| crystal | case | method | remark | result |
|---|---|---|---|---|
| amorphous SiO₂ surface bearing 4.1 OH groups per nm² | reaction [C2F3O2]* + Ru(EtCp)2 → EtCp* + [C2F3O2]Ru(EtCp) (Ru(EtCp)2 = bis(ethylcyclopentadienyl)ruthenium) at a full inhibitor layer of CF3COOH (bound by CF3COOH + OH* → C2O2F3* + H2O; 3.4 per nm²), less one molecule per cell,, lateral cell area: 1.45 nm² | HSE06-D3(BJ)//r2SCAN+rVV10 | not checked against measurements; a higher saddle may lie on the way; from a constrained structure, not a true saddle; one patch of a glass that a learned potential made; the slab has a lower form | transition-state energy relative to the separated reactants 1.93 eV; activation energy Ea referenced to the adsorbed state 2.73 eV |
| amorphous Al₂O₃ surface bearing 7.2 OH groups per nm² | reaction O-H* + SiHCl3 → O-SiCl3* + H2, lateral cell area: 1.11 nm² | optB88-vdW//r2SCAN+rVV10 | r2SCAN+rVV10 missed its lab check on barriers; a higher saddle may lie on the way; one patch of a glass that a learned potential made; other bonds change too; the slab has a lower form | transition-state energy relative to the separated reactants -0.32 eV |
| clean copper (111) surface | reaction HfCl4 → HfCl3* + Cl* at a full inhibitor layer of pyrrole (bound by pyrrole → C4H4N* + ½ H2; 4.0 per nm²), less one molecule per cell,, lateral cell area: 1.48 nm² | rev-vdW-DF2//r2SCAN+rVV10 | not checked against measurements; an unconfirmed saddle; the inhibitors move aside, over an unknown barrier | transition-state energy relative to the separated reactants -0.58 eV; activation energy Ea referenced to the adsorbed state 1.09 eV; increase in TS energy caused by the inhibitor, relative to the uninhibited surface, each at its best site 0.06 eV |
| clean ruthenium (0001) surface | reaction MoO2Cl2 → MoO2Cl* + Cl* at a full inhibitor layer of ethanol (bound by EtOH → C2H5O* + ½ H2; 5.7 per nm²), lateral cell area: 1.57 nm² | r2SCAN+rVV10 | not checked against measurements; the inhibitors move aside, over an unknown barrier; the top may be a constrained point on the way into the layer | transition-state energy relative to the separated reactants -0.14 eV |
| clean tungsten (110) surface | reaction [C2H3O2]* + HfCp(OMe)3 → OMe* + [C2H3O2]Hf(C5H5)(OMe)2* (HfCp(OMe)3 = (cyclopentadienyl)trimethoxohafnium) at a full inhibitor layer of acetic acid (bound by AcOH → C2H3O2* + ½ H2; 7.4 per nm²), less one molecule per cell,, lateral cell area: 1.48 nm² | r2SCAN+rVV10 | not checked against measurements; from a constrained structure, not a true saddle | transition-state energy relative to the separated reactants 4.23 eV; activation energy Ea referenced to the adsorbed state 4.67 eV |
| amorphous HfO₂ surface bearing 6.7 OH groups per nm² | reaction O-H* + Hf(NEtMe)4 → O-Hf(NEtMe)3* + HNEtMe (Hf(NEtMe)4 = tetrakis(ethylmethylamido)hafnium) at a full inhibitor layer of (dimethylamino)trimethylsilane (bound by SiMe3(NMe2) + H* → SiC3H9* + C2H7N; 2.5 per nm²), lateral cell area: 1.19 nm² | optB88-vdW//r2SCAN+rVV10 | not checked against measurements; a surface atom is drawn up, over an unknown barrier; from a constrained structure, not a true saddle; one patch of a glass that a learned potential made; the top may be a constrained point on the way into the layer | transition-state energy relative to the separated reactants 0.24 eV; activation energy Ea referenced to the adsorbed state 1.54 eV; increase in TS energy caused by the inhibitor, relative to the uninhibited surface, each at its best site 2.41 eV |
| a-Si₃N₄ with 4.3 NH₂/nm² and 4.3 NH/nm² | reaction [C3H4F3S]* + MoO2Cl2 → Cl* + [C3H4F3S]MoO2Cl at a full inhibitor layer of CF3C2H4SH (bound by CF3C2H4SH + NH2* → C3H4SF3* + NH3; 3.4 per nm²), lateral cell area: 1.16 nm² | ωB97M-V//r2SCAN+rVV10 | not checked against measurements; from a constrained structure, not a true saddle; its edge-sharing tetrahedra may be unusually reactive; one patch of a glass that a learned potential made; the slab has a lower form; the true top may be higher | transition-state energy relative to the separated reactants -0.29 eV; activation energy Ea referenced to the adsorbed state 0.28 eV |